According to rev-vdW-DF2, one Pt_Si substitutional defect at 5.1 Å depth under the C49-TiSi2(021) surface with Si termination (axes a < c < b) (remark: the real surface would probably be partly covered by its own adatoms) has a Pt height above the topmost atoms of the clean surface of -5.16 angstrom, a Pt displacement from the ideal lattice site of 0.15 angstrom, a distance between Pt and the closest Si atom of 2.50 angstrom, a distance between Pt and the closest Ti atom of 2.68 angstrom, a Bader charge of the platinum atom of -1.38 e and a maximum host-atom displacement Δr_max of 0.15 angstrom.
At the rev-vdW-DF2 level, Pt-doped ferromagnetic Ni(100) (one Ni site substituted, 5.2 Å below the surface) shows a Pt height above the topmost atoms of the clean surface of -5.16 angstrom, a Pt displacement from the ideal lattice site of 0.04 angstrom, a distance between Pt and the closest Ni atom of 2.51 angstrom, a Bader charge of the platinum atom of -0.53 e, a change in slab magnetic moment of -0.2 Bohr magnetons and a maximum host-atom displacement Δr_max of 0.09 angstrom.
According to rev-vdW-DF2, one Pt atom in Ru(10-11) (substitutional site, top surface layer) has a Pt height above the topmost atoms of the clean surface of 0.10 angstrom, a Pt displacement from the ideal lattice site of 0.11 angstrom, a distance between Pt and the closest Ru atom of 2.66 angstrom, a Bader charge of the platinum atom of -0.48 e and a maximum host-atom displacement Δr_max of 0.04 angstrom.